When NaCl-type Al0.83Sc0.17N with Lu substituting 8.33% of the cations (fully relaxed, single Al36Sc8Lu4N48 SQS) is calculated with r2SCAN+rVV10, the V/N_cation is 18.51 Å³.
We ran r2SCAN+rVV10 on Li/In co-doped rocksalt ZnO with 4.17% Li and 4.17% In on the cation sites (fully relaxed, single Zn44Li2In2O48 SQS) and found that its V/N_cation is 19.42 Å³.
When Pca2₁ Hf0.5Zr0.5O2 with 3.12% Ca on cation sites, compensated by vacancies on 1.56% of O sites ((001) film, +2% biaxial strain, one Zr16Hf15CaO63 SQS, lowest-barrier unconstrained switching path found, 32 f.u.) is calculated with r2SCAN+rVV10, the VTS per cation is 34.80 Å³ and the calculated bandgap (at the transition state) is 4.02 eV.
When tetragonal P42/nmc ZrO2 with Sr substituting 3.12% of the cation sites and charge-compensating vacancies on 1.56% of the O sites (lattice-matched to the polar phase's (111) plane under -2% biaxial strain, own minimum-energy orientation, cation disorder from a single Zr31SrO63 SQS) is calculated with r2SCAN+rVV10, the V/N_cation is 33.74 Å³ and the (σxx + σyy)/2 with z along the plane normal, tensile positive is -2.2 GPa.
We ran r2SCAN+rVV10 on Hf0.5Zr0.5O2 + 3.12 at.% Mg (cation basis), orthorhombic Pbca, antipolar, with 1.56% of O sites empty to balance the dopant charge (lattice-matched to the polar phase's (001) plane under -2% biaxial strain, own minimum-energy orientation, cation disorder from a single Zr16Hf15MgO63 SQS) and found that its V/N_cation is 33.25 Å³ and its (σxx + σyy)/2 with z along the plane normal, tensile positive is -0.3 GPa.
We ran r2SCAN+rVV10 on N-substituted o-ZrO2 (Pca2₁, polar) with N on 3.12% of anion sites and compensating vacancies on 1.56% of O sites ((001)-oriented film, -2% biaxial strain, Zr32O61N2 supercell) and found that its V/N_cation is 33.12 Å³, its average polar anion displacement relative to the fluorite structure is 0.288 angstrom and its (σxx + σyy)/2 with z along the plane normal, tensile positive is -9.7 GPa.
We ran r2SCAN+rVV10 on monoclinic P21/c ZrO2 with 6.25% cation-site Gd doping and 1.56% of O sites vacant for charge compensation (lattice-matched to the polar phase's (001) plane under -1% biaxial strain, own minimum-energy orientation, cation disorder from a single Zr30Gd2O63 SQS) and found that its V/N_cation is 34.94 Å³ and its (σxx + σyy)/2 with z along the plane normal, tensile positive is -5.5 GPa.
When rock salt GaN with Ca on 25% of the cation sites and Zr on 25% of the cation sites (stress-free, one quasi-random Ga24Ca12Zr12N48 cell) is calculated with r2SCAN+rVV10, the V/N_cation is 23.84 Å³.
We ran r2SCAN+rVV10 on Al0.75Sc0.25N (wurtzite), La content 16.7% of cation sites ((0001) film, biaxial strain ε = -3%, one quasi-random cation arrangement in an Al28Sc12La8N48 cell) and found that its V/N_cation is 24.72 Å³, its lattice parameter ratio c/a is 1.644, its ⟨u⟩ is 0.3798 and its (σxx + σyy)/2 with z along the plane normal, tensile positive is -7.4 GPa.
We ran r2SCAN+rVV10 on polar orthorhombic (Pca21) HfO2 with Al on 12.5% of the cation sites and Nb on 12.5% of the cation sites (stress-free, one quasi-random Hf24Al4Nb4O64 cell, uniform polarization reversal with the polar and spacer layers swapping roles) and found that its VTS per cation is 33.76 Å³ and its calculated bandgap (at the transition state) is 3.61 eV.
When Pca2₁ HfO2 with 3.12% Mg on cation sites, compensated by vacancies on 1.56% of O sites ((111) film, biaxial strain ε = -1%, one quasi-random cation arrangement in a Hf31MgO63 cell) is calculated with r2SCAN+rVV10, the V/N_cation is 32.76 Å³, the average polar anion displacement relative to the fluorite structure is 0.280 angstrom and the (σxx + σyy)/2 with z along the plane normal, tensile positive is -3.7 GPa.
We ran r2SCAN+rVV10 on Al0.75Sc0.25N (wurtzite), La content 8.33% of cation sites ((0001) film, biaxial strain ε = +2%, one quasi-random cation arrangement in an Al32Sc12La4N48 cell) and found that its V/N_cation is 24.34 Å³, its lattice parameter ratio c/a is 1.485, its ⟨u⟩ is 0.4031 and its (σxx + σyy)/2 with z along the plane normal, tensile positive is 5.4 GPa.
When calcium-doped cubic rocksalt Al0.75Sc0.25N (12.5% of cation sites) with a compensating nitrogen deficiency of 4.17% of the N sites (fully relaxed, single Al30Sc12Ca6N46 SQS) is calculated with r2SCAN+rVV10, the V/N_cation is 19.66 Å³.
We ran r2SCAN+rVV10 on Pca2₁ Hf0.5Zr0.5O2 with 6.25% Ca on cation sites, compensated by vacancies on 3.12% of O sites ((001) film, biaxial strain ε = -2%, one quasi-random cation arrangement in a Hf15Zr15Ca2O62 cell) and found that its V/N_cation is 32.95 Å³, its average polar anion displacement relative to the fluorite structure is 0.274 angstrom and its (σxx + σyy)/2 with z along the plane normal, tensile positive is -9.2 GPa.
When Zn-Sn co-doped wurtzite GaN with 4.17% Zn and 4.17% Sn on the cation sites (fully relaxed, single Ga44Zn2Sn2N48 SQS) is calculated with r2SCAN+rVV10, the V/N_cation is 22.94 Å³, the lattice parameter ratio c/a is 1.628 and the ⟨u⟩ is 0.3769.
We ran r2SCAN+rVV10 on ZnS (wurtzite), Cd content 25% of cation sites (fully relaxed, single Zn36Cd12S48 SQS) and found that its V/N_cation is 41.31 Å³, its lattice parameter ratio c/a is 1.637 and its ⟨u⟩ is 0.3748.
We ran r2SCAN+rVV10 on Al0.67Sc0.33N (wurtzite), Y content 12.5% of cation sites (unstressed, one Al26Sc16Y6N48 SQS, uniform polarity inversion across the flat-layer hexagonal state) and found that its VTS per cation is 23.62 Å³, its ratio of lattice constants c/a at the transition state is 1.261 and its calculated bandgap (at the transition state) is 1.50 eV.
We ran r2SCAN+rVV10 on monoclinic (P21/c) HfO2 with Al on 6.25% of the cation sites and compensating vacancies on 1.56% of the O sites (clamped to the polar phase's (001) plane at -3% biaxial strain, in its own lowest orientation, one quasi-random Hf30Al2O63 cell) and found that its V/N_cation is 32.69 Å³ and its (σxx + σyy)/2 with z along the plane normal, tensile positive is -13.0 GPa.
When tetragonal (P42/nmc) Hf0.5Zr0.5O2 with Ca on 6.25% of the cation sites and W on 6.25% of the cation sites (stress-free, one quasi-random Hf14Zr14Ca2W2O64 cell) is calculated with r2SCAN+rVV10 (remark: the tetragonal cell is distorted, and is tetragonal only on average), the V/N_cation is 33.81 Å³.
When Zn-Ge co-doped wurtzite AlN with 4.17% Zn and 4.17% Ge on the cation sites (fully relaxed, single Al44Zn2Ge2N48 SQS) is calculated with r2SCAN+rVV10, the V/N_cation is 20.91 Å³, the lattice parameter ratio c/a is 1.606 and the ⟨u⟩ is 0.3809.
When monoclinic P21/c ZrO2 with 3.12% cation-site Ca doping and 1.56% of O sites vacant for charge compensation (lattice-matched to the polar phase's (111) plane under +3% biaxial strain, own minimum-energy orientation, cation disorder from a single Zr31CaO63 SQS) is calculated with r2SCAN+rVV10, the V/N_cation is 34.56 Å³ and the (σxx + σyy)/2 with z along the plane normal, tensile positive is 0.9 GPa.
When tetragonal P42/nmc ZrO2 with Sr substituting 6.25% of the cation sites and charge-compensating vacancies on 3.12% of the O sites (lattice-matched to the polar phase's (001) plane under -2% biaxial strain, own minimum-energy orientation, cation disorder from a single Zr30Sr2O62 SQS) is calculated with r2SCAN+rVV10, the V/N_cation is 33.28 Å³ and the (σxx + σyy)/2 with z along the plane normal, tensile positive is -6.7 GPa.
We ran r2SCAN+rVV10 on rocksalt-structured Al0.75Sc0.25N with substitutional Ge (18.8% of cation sites) and charge-compensating cation vacancies (6.25% of cation sites) (fully relaxed, single Al24Sc12Ge9N48 SQS) and found that its V/N_cation is 18.58 Å³.
When polar orthorhombic (space group No. 29) Hf0.5Zr0.5O2 co-substituted with Ga (3.12% of cation sites) and Sc (3.12% of cation sites) plus compensating O-site vacancies (1.56% of O sites) (zero pressure, single Hf15Zr15GaScO63 SQS realization, uniform (no nucleation or domain walls) switching through the tetragonal phase) is calculated with r2SCAN+rVV10, the VTS per cation is 33.52 Å³ and the calculated bandgap (at the transition state) is 4.09 eV.
We ran r2SCAN+rVV10 on layered hexagonal AlN doped with 33.3 cat% Ga, held flat (fully relaxed, single Al32Ga16N48 SQS) and found that its V/N_cation is 20.28 Å³ and its lattice parameter ratio c/a is 1.310.
We ran r2SCAN+rVV10 on Pca2₁ Hf0.5Zr0.5O2 with 6.25% Al on cation sites, compensated by vacancies on 1.56% of O sites ((111) film, -1% biaxial strain, Hf15Zr15Al2O63 SQS cell, homogeneous polarization switching with polar and spacer layers interchanged) and found that its VTS per cation is 33.34 Å³ and its calculated bandgap (at the transition state) is 4.05 eV.
We ran r2SCAN+rVV10 on wurtzite AlN with In on 8.33% of the cation sites ((0001) film at 0% biaxial strain, one quasi-random Al44In4N48 cell, lowest unconstrained path found for polarization reversal in 48 formula units) and found that its VTS per cation is 21.84 Å³, its ratio of lattice constants c/a at the transition state is 1.632 and its calculated bandgap (at the transition state) is 3.74 eV.
We ran r2SCAN+rVV10 on wurtzite Al0.75Sc0.25N with Mg on 8.33% of the cation sites and Ti on 8.33% of the cation sites (stress-free, one quasi-random Al28Sc12Ti4Mg4N48 cell) and found that its V/N_cation is 23.05 Å³, its lattice parameter ratio c/a is 1.522 and its ⟨u⟩ is 0.3966.
When GaN (wurtzite), Y content 33.3% of cation sites ((0001) film, biaxial strain ε = 0%, one quasi-random cation arrangement in a Ga32Y16N48 cell) is calculated with r2SCAN+rVV10, the V/N_cation is 26.48 Å³, the lattice parameter ratio c/a is 1.559, the ⟨u⟩ is 0.3899 and the (σxx + σyy)/2 with z along the plane normal, tensile positive is 0.0 GPa.
When zincblende ZnO with 16.7% Cd cation substitution (fully relaxed, single Zn40Cd8O48 SQS) is calculated with r2SCAN+rVV10, the V/N_cation is 24.63 Å³.
When Al0.83Sc0.17N (wurtzite), Lu content 2.08% of cation sites (unstressed, one Al39Sc8LuN48 SQS, uniform polarity inversion across the flat-layer hexagonal state) is calculated with r2SCAN+rVV10, the VTS per cation is 21.02 Å³, the ratio of lattice constants c/a at the transition state is 1.294 and the calculated bandgap (at the transition state) is 2.64 eV.
When polar orthorhombic Hf0.5Zr0.5O2 with Ti substituting for 6.25% of the cations (+3% biaxially strained (111) film, disorder represented by a single Hf15Zr15Ti2O64 SQS, concerted polarization flip along the tetragonal pathway) is calculated with r2SCAN+rVV10, the VTS per cation is 34.15 Å³ and the calculated bandgap (at the transition state) is 3.51 eV.